Calculated properties

At the DFT-HSE06 level, InAlGaAs2Sb (P1) shows a formation energy from the elements of -0.4 eV per atom.